When an O atom (bonded to C; accepting an H bond from O) of intact adsorbed CO2 on HfO2(001) (monoclinic, hydroxylated, bridging OH at 7.6 nm⁻²) (adsorbate coverage of 0.95 per nm²) is calculated with PBEsol ΔSCF on r²SCAN+rVV10 geometries (remark: not checked against measurements; a bond of the surface opens), the O 1s binding energy shift relative to O bonded to C in gas-phase CO2 is -5.10 eV.
We ran DD-PBE0 on HSE06 geometries on Y on La's site in hexagonal La2O3 [P-3m1] (charge -1, spin 1/2, about Cs symmetry, nucleus: La with 7 O at 2.31 to 2.76 Å, 3.95 Å from the atom with the most spin, mean of 2 alike) (remark: the defect's images may have set the spin's place) and found that its net unpaired spin inside the atomic Voronoi polyhedron is 0.006 electrons.
We ran RPBE//r²SCAN+rVV10 on the reaction Co* + 2 Cl* + NMe3(g) → CoCl2(NMe3)(g) at the added Co atom (originally bonded to 4 Cl) on CoCl2(10-14) surface with one added formula unit of CoCl2 (cell area 1.49 nm²) (remark: not checked against measurements; its electronic state is in doubt) and found that its ΔE_rxn per atom removed (overall reaction) is -0.52 eV.
We ran PBE0-D3(BJ)/SMD//B3LYP-D4 on the aqueous cleavage of the Ga-O bond of Ga(OH)2(H2O)-OZn(OH)(H2O)2 (a cluster model of an oxide of In, Ga, Zn or Sn, such as IGZO or ITO) by OH⁻ (hydrolysis reaction, 3 additional explicit waters, etchant concentration 1 mol/L) (remark: this method missed its lab check; includes the metal's uptake of water; the metal may hold too few waters; forms with a further bridge, which can be much lower, were left out) and found that its Gibbs energy of activation Δ‡G from separated reactants (gallium–oxygen bond cleavage, T = 25 °C) is -1.8 kJ/mol.
We ran r2SCAN on Ga_{i} migration in ZrSi2 [Cmcm, #63] (c < a < b setting) (remark: not checked against measurements) and found that its migration energy along [100] is 1.03 eV, its barrier to migration parallel to the (010) plane is 1.06 eV, its upper bound on the 3D migration barrier is 3.71 eV and its highest saddle-point energy along the Ga diffusion path relative to bulk Ga is 3.88 eV.
When CH3CHOH adsorbed on Ir(111) precovered with 1.9 (EtCp) per nm² (1.61 nm² cell) is calculated with r²SCAN+rVV10//rev-vdW-DF2 (remark: the same calculation in rev-vdW-DF2 missed its lab check on clean surfaces; the clean surface's cell may differ in width), the change in adsorption energy relative to the clean surface (positive = weaker binding) is 0.26 eV.
We ran HISS on C on Al's site in wurtzite AlN [P63mc] (net spin 0 μB at charge -1 and 1 μB at charge -2, in a metastable form at charge -1) (remark: it has rearranged away from the named sites; one charge is never the lowest (negative U); one vibration describes it poorly; such values missed their lab check) and found that its Huang–Rhys factor S for relaxation in charge state -1 from the geometry of charge state -2 is 22, its effective phonon energy ħΩ in charge state -1, along the -1/-2 configuration coordinate is 72 meV and its effective phonon energy ħΩ in charge state -2, along the -1/-2 configuration coordinate is 43 meV.
When the dissociation of aqueous [Ag(CH2N5)(H2O)] into H⁺ and [Ag(CH2N5)(OH)]⁻ (ligand, in any protonation state: 5-aminotetrazolate) is calculated with r²SCAN-D4/SMD//B3LYP-D4 with no outer waters and a literature proton hydration energy (remark: the same calculation in ωB97M-V/SMD missed its lab check; the method's mean absolute error on like measurements is 4.0 log units), the acid dissociation constant (pKa) at 25 °C is 9.4.
We ran ωB97M-V/SMD//B3LYP-D4 on the second intermediate in the aqueous cleavage of the Si-Si bond of SiH2-Si on an edge of a ten-atom cage cut from silicon and capped with H, as on a (100) face (a cluster model of silicon) by HF (3 further explicit waters, etchant at 1 mol/L, associative path; at this point: with the bond broken and a new group on the center) and found that its Wiberg index of the scissile Si–Si bond to the leaving group is 0.36, its q_IAO(central Si) is 0.79 e, its IAO charge q(Si) of the leaving atom is -0.34 e and its Si-F WBO (newly formed bond) is 0.48.
When the reaction Zr(hfac)3* + F* + Hhfac(g) → Zr(hfac)4* + HF(g) at a top Zr atom (originally bonded to 6 F; already out on the surface, 6.4 Å from its lattice site) on fluorinated (-111) surface of monoclinic ZrO2 with 18.0 F atoms per nm² (restructured surface, 1.33 nm² supercell) is calculated with r²SCAN+rVV10 (remark: not checked against measurements; crowded by its periodic images; the last uptake includes an O atom's return to its site; the surface has many rebuilt forms, and lower ones may exist; the surface is metastable, as it has a lower form), the ligand uptake energy (negative = exothermic) is 0.40 eV.
We ran r²SCAN on HSE06 geometries on the (S_{O} + H_{i}) complex in alpha-quartz SiO2 [P3221, #154] (charge 0, spin 1/2, about C1 symmetry, nucleus: O with 2 Si at 1.61 Å, 2.45 Å from the atom with the most spin) (remark: this charge is never the stable one) and found that its ¹⁷O C_Q is -5.38 MHz and its net unpaired spin inside the atomic Voronoi polyhedron is 0.012 electrons.
We ran LDA on PBEsol geometries on randomly placed Mo atoms on Cu sites in Cu [Fm-3m] (12.0 per 100 lattice sites, begun with parallel moments) (remark: relaxed without spin) and found that its mean absolute value of the on-site magnetic moments m_i is 0.00 Bohr magnetons and its maximum absolute atomic magnetic moment is 0.00 Bohr magnetons.
We ran HSE06//r²SCAN+rVV10 on the reaction 1/2 H2(g) → H(surface) on otherwise bare (10-10) surface of β-Si3N4 with 9.1 H adatoms per nm² (cell area 1.32 nm²) (remark: not checked against measurements; a rebuilt layer, which a real surface needn't reach) and found that its coverage-averaged reaction energy, 0 → this coverage is -1.59 eV and its mean energy of reaction for raising the coverage from 6.0 per nm² to this value is -1.43 eV.
We ran LAK on r²SCAN geometries on an O atom (bonded to 4 In at 2.06 to 2.32 Å) in non-crystalline In–Ga–Zn oxide with [In]:[Ga]:[Zn] = 4:1:1 (defect-free, melt-quenched sample 5) (remark: such values missed their lab check; a learned potential made the glass; the sign means little, as η is near 1) and found that its C_Q (e²qQ/h) of ¹⁷O is 2.02 MHz.
We ran rev-vdW-DF2 on an ordered monolayer of the alcohol C8H18O (R-OH → RO* + H*, R = octyl, H* on a surface anion) on bare tetragonal SrTiO3(001), TiO2-ended (4.95 molecules per nm², 3 per cell) (remark: this kind of calculation missed its lab check; such tilts were far too large) and found that its mean polar angle of the tail axes w.r.t. the surface normal is 27.3 degrees.
We ran PBEsol on HSE06 geometries on the (N_{O} + N_{O}) complex in MgO (charge +2, spin 1, about D2h symmetry, nucleus: Mg with 4 O at 1.91 to 2.17 Å and 2 N at 2.01 to 2.03 Å, 2.01 Å from the atom with the most spin, mean of 2 alike) (remark: the isotropic part lacks core polarization) and found that its isotropic part of the ²⁵Mg hyperfine tensor is 1.95 MHz and its ²⁵Mg axial hyperfine parameter b (A∥ = a + 2b) is -0.46 MHz.
We ran ωB97M-V/C-PCM//B3LYP-D4 on the aqueous-phase reaction of F⁻ with Si(SiH3)F2-SiH3 (Si cluster model) that breaks the Si-Si bond (4 additional explicit H₂O, etchant at 1 mol L⁻¹, associative reaction path) (remark: this method missed its lab check; no saddle was found, so a constrained structure stands in for it) and found that its ΔG‡(TS1) vs. separated reactants (Si–F formation, 25 °C) is 29.0 kJ/mol and its free energy of the second transition state (Si–Si bond breaking) with respect to the isolated reactants at 25 °C is 36.8 kJ/mol.
When an O atom (bonded to 2 Ga and 1 Zn; 2.76 Å from the defect) at an O vacancy with one H 2.4 Å away (charge -1; as H on metal; the missing O was bonded to 3 Ga; the metals nearest to the vacant site are Ga at 1.4 Å, Zn at 2.0 Å, Ga at 2.3 Å, Zn at 3.0 Å and Ga at 3.2 Å) in non-crystalline In–Ga–Zn oxide with [In]:[Ga]:[Zn] = 1:2:1 is calculated with HSE06 on r²SCAN geometries (remark: such values missed their lab check; a learned potential made the glass; metals trap two of the electrons, and in HSE06 such forms are almost never as stable as charge +1), the C_Q (e²qQ/h) of ¹⁷O is 5.30 MHz.
When an Sr atom inserted into amorphous La2O3 (charge +2 e, most stable site in each amorphous cell, cell-averaged) is calculated with r2SCAN (remark: a learned potential made the glass), the electrons lost by Sr according to Bader charge analysis is 1.58 e and the spin moment of the whole cell (N↑ − N↓) is 0.0 Bohr magnetons.
When the reaction Al(N(CH3)2)2F* → Al(N(CH3)2)F* + N(CH3)2* on Al-terminated D023-ZrAl3(110) is calculated with rev-vdW-DF2, the Al–N distance in the transition state, breaking bond is 2.79 Å, the transition-state imaginary-mode wavenumber with immobile slab atoms, sign dropped is 166 cm^-1, the q_Bader(ads) at the TS is -1.35 e and the zero-point vibrational energy correction to the forward reaction barrier is -0.03 eV.
When an O atom (neighbours In at 2.00 Å (which has 5 O), In at 2.09 Å (5 O), In at 2.12 Å (6 O)) in non-crystalline In–Ga–Zn oxide with [In]:[Ga]:[Zn] = 10:1:1 (sample 7, generated by quenching, no defect introduced, smeared by 1 eV, energy axis anchored to the peak position measured for ZnO) is calculated with LAK with a full core hole on r²SCAN geometries (remark: not checked against measurements; a learned potential made the glass), the σ_peak (O K-edge absorption, 1st of 4 peaks) is 0.96 Mb, the O K-edge XAS intensity at the top of peak 2 of 4 (as a cross section) is 0.60 Mb, the O K-edge XANES peak cross-section (peak 3 of 4) is 0.52 Mb and the cross section at the 4th of 4 maxima in the O K-edge XANES is 0.49 Mb.
We ran rev-vdW-DF2 on the band of the rock of CH3 bonded to N (the highest in wavenumber of 4 such; one mode per cell) at the reacting site after the step SiMe3(NMe2) → SiMe3* + NMe2* on clean p(2×2)-reconstructed Ge(100) surface with asymmetric dimers (simulation cell of 1.3 nm²) (remark: the product may have lower forms) and found that its ω_harm is 1211 cm^-1.
We ran r²SCAN+rVV10 with HSE06 band edges on interstitial Co in stibnite Sb2S3 [Pnma] (remark: a lower state may be missing) and found that its no-phonon line energy for electron trapping by the defect in charge state +2 is 0.94 eV, its relaxation energy for electron capture in charge state +2 is 0.48 eV and its free-to-bound emission linewidth at 300 K (electron capture in charge state +2) is 0.37 eV.
We ran DD-PBE0 on r²SCAN geometries on an In atom inserted into amorphous LaAlO3 (E_F halfway between the valence and conduction band edges) (remark: not checked against measurements; a learned potential made the glass) and found that its ground-state charge state is 3 e.
When Tc on Ge's site in rutile GeO2 [P42/mnm] (charge +1, spin 1, about C2h symmetry, nucleus: O with 3 Ge at 1.88 to 1.91 Å, 3.45 Å from the atom with the most spin, mean of 4 alike) is calculated with r²SCAN on HSE06 geometries (remark: the ground state is unsure; in a test radical the isotropic part was over 25% off the all-electron value), the Fermi contact hyperfine coupling a_iso of ¹⁷O is -4.49 MHz and the anisotropic part b of the ¹⁷O hyperfine interaction (A∥ = a_iso + 2b) is -0.69 MHz.
When the etch step *RuO3 + *O → RuO4(g) (the Ru is an adatom, and takes O from the terrace) on Ru(0001) with 4.0 O per nm² on its terrace (1.01 nm² cell) is calculated with r²SCAN+rVV10 (remark: not checked against measurements; a lower path may exist; a structure isn't fully relaxed; other bonds change too; the saddle may be that of another motion), the energy barrier is 0.82 eV and the E_TS − E_intermediate for the reverse step is 0.31 eV.
When As on In's site near the interface of HfO2 on In-terminated InAs(001) (3.5 Å into the InAs from interface 2, the lower cation-terminated (001) face of InAs against HfO2, at a site bonded to 4 As) is calculated with TASK (remark: one site in one model; the same calculation in HSE06 missed its lab check), the defect transition level (+2/0) above E_V of InAs is 0.35 eV.
We ran HSE06 ΔSCF on r²SCAN geometries on an O atom (of a hydroxyl; neighbours Ga at 1.82 Å (which has 4 O), Ga at 2.05 Å (6 O); H at 0.980 Å; 0.98 Å from the defect) at interstitial H (charge -1; as a hydroxyl; nearest metals Ga at 2.3 Å, Ga at 2.6 Å, In at 2.7 Å, Ga at 2.8 Å and Ga at 3.1 Å) in amorphous In-Ga mixed oxide with a molar In-to-Ga ratio of 1:5 (remark: a learned potential made the glass; metals trap two of the electrons, and in HSE06 such forms are almost never as stable as charge +1; without the cell's charged background, about 0.2 eV higher per unit of positive charge) and found that its O 1s chemical shift in binding energy, referenced to the average of all O sites in the defect-free film is 1.68 eV.
When a Zn atom (bonded to 4 O; to 5 O without the defect; 2.31 Å from the defect) at an O vacancy (charge +2; the missing O was bonded to 2 In, 1 Ga and 1 Zn; nearest metals In at 2.1 Å, Zn at 2.3 Å, Ga at 2.5 Å, In at 2.7 Å and In at 3.4 Å) in non-crystalline In–Ga–Zn oxide with [In]:[Ga]:[Zn] = 4:2:3 is calculated with HSE06 on r²SCAN geometries (remark: such values missed their lab check; a learned potential made the glass), the C_Q (e²qQ/h) of ⁶⁷Zn is 31.3 MHz.
When diffusion of the pair of substitutional Ru and a vacancy on Al sites along the Σ5 (310)[001] symmetric tilt grain boundary in CsCl-type RhAl is calculated with PBEsol (remark: not checked against measurements; a path might leave an antisite behind; not relaxed in its magnetic state), the migration energy along [1-30] is 4.43 eV.
When HCOOH(ads) → HCOO(ads) + H(ads) on Mo(321) at a (CH3)3CN precoverage of 3.0 nm⁻² (A = 1.67 nm²) is calculated with rev-vdW-DF2 (remark: this method missed its lab check on clean surfaces' barriers; the layer rearranges into a lower form than its reference; the layer has a lower arrangement that the search missed; counts from the reactant's rearranged layer; the search may have missed a lower arrangement of the layer), the activation energy (E_a) relative to the adsorbed reactant state is 0.43 eV.
When the reaction OH* + NH3 → NH2* + H2O (surface group's replacement) on hydroxylated cubic bixbyite In2O3(111) with 3.4 bridging OH groups per nm² (surface supercell of 1.78 nm²) is calculated with HSE06-D3(BJ)//r²SCAN+rVV10 (remark: not checked against measurements), the adsorption energy of the reactant before it reacts (negative values mean binding) is -1.10 eV, the ΔE_rxn from the separated reactants to the separated products is 0.22 eV, the energy change from separated reactants to products still adsorbed on the surface is -0.54 eV and the energy of desorption of the gaseous product is 0.76 eV.